1T-HfS<sub>2</sub>-monolayer-supported Ta4 cluster, most stable configuration found, no reaction with the surface
functional: PBEsol
remark: the same calculation in r2SCAN+rVV10 missed its lab check; rests on an intact structure that is metastable against reacting with the surface
binding energy per atom against isolated adatoms (positive if bound): 0.21 eV
energy per atom relative to the bulk metal: 2.38 eV
binding energy per atom against free atoms (positive if bound): 6.56 eV
energy to split into adsorbed clusters of 2 and 2 atoms: 2.96 eV

5-atom Ti cluster on the Mo(110) surface, most stable configuration found, no reaction with the surface
functional: PBEsol
remark: the same calculation in r2SCAN+rVV10 missed its lab check
binding energy per atom against isolated adatoms (positive if bound): 0.42 eV
energy to detach one atom as an isolated adatom: 0.40 eV
energy per atom relative to the bulk metal: -0.24 eV
binding energy per atom against free atoms (positive if bound): 6.07 eV
energy to split into adsorbed clusters of 3 and 2 atoms: 0.75 eV

a 5-atom Re cluster on bare α-Al2O3(0001), lowest form found, unreacted with the surface
functional: rev-vdW-DF2
remark: the same calculation in r2SCAN+rVV10 missed its lab check
binding energy per atom against isolated adatoms (positive if bound): 3.80 eV
energy to detach one atom as an isolated adatom: 4.95 eV
energy per atom relative to the bulk metal: 2.97 eV
binding energy per atom against free atoms (positive if bound): 5.11 eV
energy to split into adsorbed clusters of 3 and 2 atoms: 4.87 eV

a 5-atom Sb cluster on Si(111), with one H on each top Si atom, lowest form found, unreacted with the surface
functional: rev-vdW-DF2
remark: the same calculation in r2SCAN+rVV10 missed its lab check; rests on an intact structure that is metastable against reacting with the surface
binding energy per atom against isolated adatoms (positive if bound): 2.18 eV
energy to detach one atom as an isolated adatom: 1.61 eV
binding energy per atom against free atoms (positive if bound): 2.38 eV
energy to split into adsorbed clusters of 3 and 2 atoms: 2.22 eV

a 5-atom Sb cluster on bare TiN(111), ending in Ti, lowest form found, unreacted with the surface
functional: PBEsol
remark: the same calculation in r2SCAN+rVV10 missed its lab check; includes a change of the slab's own moment; a larger cell may hold a lower, longer shape; the slab's magnetism may be an artefact
binding energy per atom against isolated adatoms (positive if bound): 0.00 eV
energy to detach one atom as an isolated adatom: -0.28 eV
binding energy per atom against free atoms (positive if bound): 5.04 eV
energy to split into adsorbed clusters of 3 and 2 atoms: -0.25 eV

adsorbed gold cluster of 2 atoms on graphene, most stable configuration found, no reaction with the surface
functional: r2SCAN+rVV10
remark: this method missed its lab check
binding energy per atom against isolated adatoms (positive if bound): 1.22 eV
energy to detach one atom as an isolated adatom: 2.44 eV
energy per atom relative to the bulk metal: 2.10 eV
binding energy per atom against free atoms (positive if bound): 1.72 eV

a 6-atom Ir cluster on Ti(0001), lowest form found, unreacted with the surface
functional: r2SCAN+rVV10
remark: this method missed its lab check; the slab's magnetism may be an artefact
binding energy per atom against isolated adatoms (positive if bound): 0.23 eV
energy per atom relative to the bulk metal: -0.69 eV
binding energy per atom against free atoms (positive if bound): 8.27 eV
energy to split into adsorbed clusters of 4 and 2 atoms: 0.52 eV
energy to split into adsorbed clusters of 3 and 3 atoms: 0.58 eV

5-atom Fe cluster on the W(110) surface, most stable configuration found, no reaction with the surface
functional: RPBE
remark: the same calculation in r2SCAN+rVV10 missed its lab check
binding energy per atom against isolated adatoms (positive if bound): 0.16 eV
energy to detach one atom as an isolated adatom: 0.14 eV
energy per atom relative to the bulk metal: 0.08 eV
binding energy per atom against free atoms (positive if bound): 4.19 eV
energy to split into adsorbed clusters of 3 and 2 atoms: 0.35 eV

a 3-atom Au cluster on Ag(111), lowest form found, unreacted with the surface
functional: RPBE
remark: the same calculation in r2SCAN+rVV10 missed its lab check
binding energy per atom against isolated adatoms (positive if bound): 0.07 eV
energy to detach one atom as an isolated adatom: 0.20 eV
energy per atom relative to the bulk metal: 0.26 eV
binding energy per atom against free atoms (positive if bound): 2.20 eV

a 2-atom In cluster on bare AlN(10-10), lowest form found, unreacted with the surface
functional: rev-vdW-DF2
remark: the same calculation in r2SCAN+rVV10 missed its lab check; a cluster fell apart in this method
binding energy per atom against isolated adatoms (positive if bound): 0.11 eV
energy to detach one atom as an isolated adatom: 0.22 eV
binding energy per atom against free atoms (positive if bound): 2.10 eV

adsorbed copper cluster of 4 atoms on clean monoclinic ZrO<sub>2</sub>(-111), most stable configuration found, no reaction with the surface
functional: PBEsol
remark: the same calculation in r2SCAN+rVV10 missed its lab check
binding energy per atom against isolated adatoms (positive if bound): 1.24 eV
energy to detach one atom as an isolated adatom: 2.00 eV
energy per atom relative to the bulk metal: 1.39 eV
binding energy per atom against free atoms (positive if bound): 2.68 eV
energy to split into adsorbed clusters of 2 and 2 atoms: 1.08 eV

Cu3 cluster on freestanding monolayer MoS<sub>2</sub> with one in 16 top S atoms missing, most stable configuration found, no reaction with the surface
functional: rev-vdW-DF2
remark: the same calculation in r2SCAN+rVV10 missed its lab check; each separated part has a vacancy of its own
binding energy per atom against isolated adatoms (positive if bound): -0.31 eV
energy to detach one atom as an isolated adatom: 0.07 eV

a 4-atom Rh cluster on Ru(0001), lowest form found, unreacted with the surface
functional: PBEsol
remark: the same calculation in r2SCAN+rVV10 missed its lab check; a larger cell may hold a lower, longer shape
binding energy per atom against isolated adatoms (positive if bound): 0.40 eV
energy to detach one atom as an isolated adatom: 0.62 eV
energy per atom relative to the bulk metal: 0.56 eV
binding energy per atom against free atoms (positive if bound): 6.12 eV
energy to split into adsorbed clusters of 2 and 2 atoms: 0.90 eV

Ti_6 adsorbed on F-covered α-cristobalite SiO<sub>2</sub>(101) (4.9 F/nm²), most stable configuration found, no reaction with the surface
functional: HSE06+D3(BJ)//r2SCAN+rVV10
remark: the same calculation in r2SCAN+rVV10 missed its lab check; an atom lies within the surface; rests on an intact structure that is metastable against reacting with the surface; the program warned about an electronic state
binding energy per atom against isolated adatoms (positive if bound): 2.22 eV
binding energy per atom against free atoms (positive if bound): 2.59 eV
energy to split into adsorbed clusters of 4 and 2 atoms: 3.37 eV

6-atom Ir cluster on the Cu(100) surface, most stable configuration found, no reaction with the surface
functional: RPBE
remark: the same calculation in r2SCAN+rVV10 missed its lab check; a larger cell may hold a lower, longer shape
binding energy per atom against isolated adatoms (positive if bound): 1.10 eV
energy to detach one atom as an isolated adatom: 2.14 eV
energy per atom relative to the bulk metal: 1.13 eV
binding energy per atom against free atoms (positive if bound): 5.40 eV
energy to split into adsorbed clusters of 4 and 2 atoms: 2.28 eV

1T-PtSe<sub>2</sub>-monolayer-supported Rh4 cluster, most stable configuration found, no reaction with the surface
functional: PBEsol
remark: the same calculation in r2SCAN+rVV10 missed its lab check; rests on an intact structure that is metastable against reacting with the surface
binding energy per atom against isolated adatoms (positive if bound): 0.68 eV
energy to detach one atom as an isolated adatom: 1.47 eV
energy per atom relative to the bulk metal: 2.13 eV
binding energy per atom against free atoms (positive if bound): 4.55 eV

Co_5 cluster on uncovered β-Mo<sub>2</sub>N(001), most stable configuration found, no reaction with the surface
functional: RPBE
remark: the same calculation in r2SCAN+rVV10 missed its lab check; rests on an intact structure that is metastable against reacting with the surface
binding energy per atom against isolated adatoms (positive if bound): 0.30 eV
energy to detach one atom as an isolated adatom: 0.31 eV
energy per atom relative to the bulk metal: 0.87 eV
binding energy per atom against free atoms (positive if bound): 3.48 eV
energy to split into adsorbed clusters of 3 and 2 atoms: 0.92 eV

W_2/ML-MoSe<sub>2</sub> (ML = monolayer), most stable configuration found, no reaction with the surface
functional: rev-vdW-DF2
remark: the same calculation in r2SCAN+rVV10 missed its lab check; rests on an intact structure that is metastable against reacting with the surface
binding energy per atom against isolated adatoms (positive if bound): 1.82 eV
energy to detach one atom as an isolated adatom: 3.64 eV
energy per atom relative to the bulk metal: 5.18 eV
binding energy per atom against free atoms (positive if bound): 3.56 eV

Mn_3/ML-WS<sub>2</sub> (ML = monolayer), most stable configuration found, no reaction with the surface
functional: rev-vdW-DF2
remark: the same calculation in r2SCAN+rVV10 missed its lab check; its magnetic state differs between methods
binding energy per atom against isolated adatoms (positive if bound): 0.94 eV
binding energy per atom against free atoms (positive if bound): 1.56 eV

a 3-atom Co cluster on bare MgO(100), lowest form found, unreacted with the surface
functional: rev-vdW-DF2
remark: the same calculation in r2SCAN+rVV10 missed its lab check; a cluster changed between flat and heaped in this method; the flat form isn't level
binding energy per atom against isolated adatoms (positive if bound): 1.33 eV
energy to detach one atom as an isolated adatom: 2.11 eV
energy per atom relative to the bulk metal: 2.52 eV
binding energy per atom against free atoms (positive if bound): 2.65 eV

a 2-atom Al cluster on bare InP(110), lowest form found, unreacted with the surface
functional: rev-vdW-DF2
remark: the same calculation in r2SCAN+rVV10 missed its lab check; may include a change of the surface itself; the flat form isn't level
binding energy per atom against isolated adatoms (positive if bound): 0.10 eV
energy to detach one atom as an isolated adatom: 0.20 eV

clean distorted cubic TaN(100) surface with an adsorbed Cu_3 cluster, most stable configuration found, no reaction with the surface
functional: r2SCAN+rVV10
remark: this method missed its lab check; the slab's magnetism may be an artefact; a soft, vacancy-free slab, unlike the real crystal
binding energy per atom against isolated adatoms (positive if bound): 0.63 eV
energy to detach one atom as an isolated adatom: 0.91 eV
energy per atom relative to the bulk metal: 1.11 eV
binding energy per atom against free atoms (positive if bound): 3.02 eV

4-atom Cu cluster on the Al(111) surface, most stable configuration found, no reaction with the surface
functional: RPBE
remark: the same calculation in r2SCAN+rVV10 missed its lab check
binding energy per atom against isolated adatoms (positive if bound): 0.33 eV
energy to detach one atom as an isolated adatom: 0.43 eV
energy per atom relative to the bulk metal: 0.26 eV
binding energy per atom against free atoms (positive if bound): 2.77 eV
energy to split into adsorbed clusters of 2 and 2 atoms: 0.65 eV

2-atom Ag cluster on the Co(0001) surface, most stable configuration found, no reaction with the surface
functional: RPBE
remark: the same calculation in r2SCAN+rVV10 missed its lab check
binding energy per atom against isolated adatoms (positive if bound): 0.03 eV
energy to detach one atom as an isolated adatom: 0.05 eV
energy per atom relative to the bulk metal: 0.04 eV
binding energy per atom against free atoms (positive if bound): 1.98 eV